DFT (PBEsol) predicts that Cu2HgSiSe2Te2 (Ama2) has a configurational energy (Fmm2 ordering taken as zero) of 33.87 meV per atom.
DFT (r2SCAN) predicts that vanadium zirconium carbide (VZr5C6) (C2/m) has a crystallographic density D_x of 6.468 g/cm3, an average nearest-neighbor distance of 2.269 Å, a length of lattice vector a of 5.668 Å, a lattice parameter b of 9.819 Å, a cell parameter along the c axis of 5.668 Å and a β (conventional cell) of 109.5 degrees.
hybrid DFT (HSE06) predicts that intermetallic BaCa3Au6Cu2 (R3m) has an average DOS within approximately ±0.4 eV of the Fermi level of 0.426 states/eV per atom.
DFT (LDA) gives hafnium zirconium niobium oxide (HfZrNb2O8) (Cm) an average DOS within approximately ±0.4 eV of the Fermi level of 0.147 states/eV per atom.